Computed values

Q: What does HSE06-D3(BJ)//r²SCAN+rVV10 give for a neutral S atom on Si's site in 2×1-reconstructed, hydrogen-passivated silicon (001) surface under −3.0% epitaxial strain (2.22 nm² cell) (remark: r2SCAN+rVV10 missed its lab check; a carrier lies partly on the slab's underside; includes a rearrangement of the surface; its electronic state is in doubt; other bonds change too; the dopant has lost some of that site's bonds)?
A: The E(layer 3, between dimer rows) − E(layer 9), negative if favorable is -0.07 eV.